Task: estimate the r²SCAN result for an In atom (bonded to 5 O; 2.62 Å from the defect) at interstitial H (charge +1; as a hydroxyl; nearest metals In at 2.6 Å, In at 2.6 Å, Ga at 2.8 Å, Zn at 3.1 Å and In at 3.1 Å) in amorphous InGaZnO4 of low density (5.53 g/cm³) (remark: not checked against measurements; a learned potential made the glass; includes a lasting rearrangement of the glass; without the cell's charged background, about 0.2 eV higher per unit of positive charge; with the core hole its sign may differ).
Answer: In 1s binding energy shift without final-state effects, relative to the In average in the defect-free film 0.37 eV and initial-state contribution to the In 1s binding energy shift, referenced to the same atom with no defect present 0.02 eV

Q: What does r²SCAN give for an In atom (bonded to 6 O and 1 H; to 6 O without the defect; 2.09 Å from the defect) at an O vacancy holding one H (charge -1; as H on metal; the missing O was bonded to 1 In and 3 Zn; nearest metals In at 1.4 Å, Zn at 1.8 Å, Zn at 2.1 Å, Zn at 2.7 Å and Zn at 3.3 Å) in amorphous In-Zn-O with In:Zn = 1:3 (remark: not checked against measurements; a learned potential made the glass; it may ionize in a larger cell; metals trap two of the electrons, and in HSE06 such forms are almost never as stable as charge +1; without the cell's charged background, about 0.2 eV higher per unit of positive charge; with the core hole its sign may differ)?
A: The In 1s binding energy shift without final-state effects, relative to the In average in the defect-free film is 0.16 eV and the initial-state contribution to the In 1s binding energy shift, referenced to the same atom with no defect present is 0.19 eV.

Q: What does r²SCAN give for an In atom (bonded to 5 O; 2.59 Å from the defect) at interstitial H (charge -1; as a hydroxyl; nearest metals In at 2.6 Å, In at 2.6 Å, In at 2.6 Å, In at 2.7 Å and In at 3.4 Å) in In-Ga-Zn oxide (amorphous, 10:1:1 metal atomic ratio) (remark: not checked against measurements; a learned potential made the glass; it may ionize in a larger cell; metals trap two of the electrons, and in HSE06 such forms are almost never as stable as charge +1; without the cell's charged background, about 0.2 eV higher per unit of positive charge; with the core hole its sign may differ)?
A: The In 1s binding energy shift without final-state effects, relative to the In average in the defect-free film is 0.02 eV and the initial-state contribution to the In 1s binding energy shift, referenced to the same atom with no defect present is 0.10 eV.

Q: What does r²SCAN give for an In atom (bonded to 5 O; 3.61 Å from the defect) at an O vacancy (charge +2; the missing O was bonded to 1 In and 2 Ga; nearest metals Ga at 2.0 Å, In at 2.1 Å, Ga at 2.3 Å, Zn at 2.7 Å and In at 3.4 Å) in In-Ga-Zn oxide (amorphous, 3:1:1 metal atomic ratio) (remark: not checked against measurements; a learned potential made the glass; without the cell's charged background, about 0.2 eV higher per unit of positive charge; with the core hole its sign may differ)?
A: The In 1s binding energy shift without final-state effects, relative to the In average in the defect-free film is 0.36 eV and the initial-state contribution to the In 1s binding energy shift, referenced to the same atom with no defect present is -0.10 eV.